Simulation summary

At the r2SCAN with HSE06 band edges level, a lithium dopant on a zinc site in Ca3Zn3Te2O12 garnet (Δμ at the growth limit of lowest defect ΔHf) (remark: further charges may be stable) shows a formation energy (EF = Eg/2) of 0.52 eV.
According to r2SCAN+rVV10 with HSE06 band edges, a scandium monovacancy in Rb2YScTe4 (P2/m) (Δμ at the growth limit of lowest defect ΔHf) (remark: further charges may be stable) has a formation energy (EF = Eg/2) of 1.83 eV.
At the r2SCAN with HSE06 band edges level, P on O's site in HfO2 (Pca21) (site 4a at 0.13 0.43 0.36, in the growth that favours it most) (remark: further charges may be stable) shows a formation energy (EF = Eg/2) of 4.29 eV.
At the r2SCAN+rVV10 with HSE06 band edges level, interstitial Al in MgAl2S4 (R-3m) (in the growth that favours it most) (remark: further charges may be stable) shows a formation energy (EF = Eg/2) of 1.22 eV.